Cs2PtF6 (cesium hexafluoroplatinate(IV)) (P-3m1), (10-10) face, 10.7 Å thin film by r2SCAN => surface energy per unit area 0.22 J/m^2
Ti-Pt compound TiPt5 (Cmmm), (100) face, 3.9 Å thin film by HISS (remark: doubtful: it includes the strain energy of another functional's geometry) => surface energy per unit area 2.31 J/m^2
palladium telluride Pd4Te (P-42_1c), (001) face, 5.7 Å thin film by PET-OMat-S (machine-learned potential) => surface energy per unit area 0.99 J/m^2
iron nickel arsenide Fe2NiAs (I-4), (100) face, 9.1 Å thin film by HSE06 (remark: doubtful: it includes the strain energy of another functional's geometry) => surface energy per unit area 0.82 J/m^2
strontium nickel germanide Sr2NiGe (R3m), (11-20) face, 10.5 Å thin film by MACE-MPA-0 (machine-learned potential) => surface energy per unit area 0.58 J/m^2
(11-20)-oriented ZnAlAsSe surface (R3m), 8.0 Å thin film by PBEsol => surface energy per unit area 0.60 J/m^2
(110)-oriented rock salt gallium(III) nitride surface, 7.5 Å thin film by r2SCAN => surface energy per unit area 2.17 J/m^2
SrSiO3 (Pna21), (010) surface, 16.9 Å film by rigid-ion Morse (force field) => surface energy per unit area 0.53 J/m^2
hafnium titanium silicide HfTi2Si2 (P4/mbm), (101) face, 6.0 Å thin film by PET-OMat-S (machine-learned potential) => surface energy per unit area 2.24 J/m^2
Mo2RuNi (I4/mmm), (100) surface, 3.8 Å film by PET-OMat-S (machine-learned potential) => surface energy per unit area 2.61 J/m^2
(010)-oriented ScSbTe surface (Pnma), 8.1 Å thin film by PET-OMAD-S (machine-learned potential) => surface energy per unit area 0.81 J/m^2
Mn-Au-Sn compound MnAu2Sn6 (Immm), (110) face, 11.1 Å thin film by PBEsol => surface energy per unit area 0.57 J/m^2
lanthanum gold arsenide LaAuAs (P6_3/mmc), (11-20) face, 8.8 Å thin film by SevenNet-l3i5 (machine-learned potential) => surface energy per unit area 0.62 J/m^2
La-Pt-Ni compound La3Pt3Ni (Imm2), (100) face, 10.1 Å thin film by HSE06 (remark: doubtful: it includes the strain energy of another functional's geometry) => surface energy per unit area 1.12 J/m^2
(110)-oriented TlPS3 surface (Immm), 5.1 Å thin film by optB88-vdW (remark: doubtful: it includes the strain energy of another functional's geometry) => surface energy per unit area 0.19 J/m^2
PdNiP (P4/nmm), (100) surface, 7.1 Å film by MACE-MPA-0 (machine-learned potential) => surface energy per unit area 0.96 J/m^2